the reaction Ru(tmm)(CO)3* → Ru(tmm)(CO)2* + CO* on Ru(10-15) precovered with 8.9 CO per nm², 1.69 nm² cell, tmm: trimethylenemethane
functional: harmonic transition-state theory on r2SCAN+rVV10//rev-vdW-DF2
remark: the same calculation in rev-vdW-DF2 missed its lab check on clean surfaces' barriers; may be too fast, as any rise to the separated fragments isn't counted
log10 of the reactive sticking probability at 300 °C, assuming no blocking by the layer: 0.0

decomposition of *CH3OH to *CH3 and *OH on PF3-modified Mo(110) (PF3 coverage 3.6 nm⁻²), supercell area of 1.12 nm²
functional: harmonic transition-state theory on r2SCAN+rVV10//rev-vdW-DF2
remark: the same calculation in rev-vdW-DF2 missed its lab check on clean surfaces' barriers; any barrier to entering the layer is left out
log10 of the reactive sticking probability at 300 °C, assuming no blocking by the layer: -1.3

the reaction chd* → cyclo[CH2CHCHCHCHCH]* + H* on Rh(111) precovered with 11.9 H per nm², 1.01 nm² cell, chd: 1,3-cyclohexadiene
functional: harmonic transition-state theory on optB88-vdW//rev-vdW-DF2
remark: the same calculation in rev-vdW-DF2 missed its lab check on clean surfaces' barriers; any barrier to entering the layer is left out; may be too fast, as any rise to the separated fragments isn't counted
log10 of the reactive sticking probability at 300 °C, assuming no blocking by the layer: 0.0

reaction SiH3N(CH3)2* → N(CH3)2* + SiH3* on Co/Si-terminated CoSi(100) precovered with 3.2 Me-amd per nm², 1.56 nm² cell, Me-amd: N,N'-dimethylacetamidinate
functional: harmonic transition-state theory on RPBE//rev-vdW-DF2
remark: the layer has a lower arrangement that the search missed; only an estimate, as no saddle converged; may be too fast, as any rise to the separated fragments isn't counted
log10 of the reactive sticking probability at 300 °C, assuming no blocking by the layer: -27.9

reaction AlH3(N(CH3)3)* → AlH2(N(CH3)3)* + H* on Al-terminated θ-CuAl2(001) precovered with 2.2 hfac per nm², 1.83 nm² cell, hfac: hexafluoroacetylacetonate
functional: harmonic transition-state theory on rev-vdW-DF2
remark: this method missed its lab check on clean surfaces' barriers; the layer has a lower arrangement that the search missed; counts from the reactant's rearranged layer; the top may be too high, as its layer is in a higher form than the reactant's; the search may have missed a lower arrangement of the layer; may be too fast, as any rise to the separated fragments isn't counted
log10 of the reactive sticking probability at 300 °C, assuming no blocking by the layer: 0.0

SiH2Cl2* → SiH2Cl* + Cl* on Si-terminated C54-TiSi2(111) with preadsorbed CH3CH(CH3)O at 4.4 nm⁻², supercell area of 1.36 nm²
functional: harmonic transition-state theory on rev-vdW-DF2
remark: this method missed its lab check on clean surfaces' barriers; the layer has a lower arrangement that the search missed; the surface itself rearranges; counts from the reactant's rearranged layer; the top may be too high, as its layer is in a higher form than the reactant's; the search may have missed a lower arrangement of the layer; getting through the layer probably has a higher barrier
log10 of the reactive sticking probability at 300 °C, assuming no blocking by the layer: -14.0

reaction Ir(EtCp)(cod)* → Ir(cyclo[CCH2CH2CHCHCH2CH2CH])(EtCp)* + H* on Ir(211) precovered with 7.7 O per nm², 1.82 nm² cell, cod: 1,5-cyclooctadiene
functional: harmonic transition-state theory on optB88-vdW//rev-vdW-DF2
remark: the same calculation in rev-vdW-DF2 missed its lab check on clean surfaces' barriers; the barrier may be too high, as the path starts above the reactants' lowest state; any barrier to entering the layer is left out; may be too fast, as any rise to the separated fragments isn't counted
log10 of the reactive sticking probability at 300 °C, assuming no blocking by the layer: -1.0

reaction Si2Cl6* → 2 SiCl3* on Si-terminated CoSi2(111) precovered with 3.4 acac per nm², 1.49 nm² cell, acac: acetylacetonate
functional: harmonic transition-state theory on optB88-vdW//rev-vdW-DF2
remark: the same calculation in rev-vdW-DF2 missed its lab check on clean surfaces' barriers; the layer has a lower arrangement that the search missed; counts from the reactant's rearranged layer; the top may be too high, as its layer is in a higher form than the reactant's; the barrier may be too low, as DFT didn't follow the whole path; may be too fast, as any rise to the separated fragments isn't counted
log10 of the reactive sticking probability at 300 °C, assuming no blocking by the layer: -5.2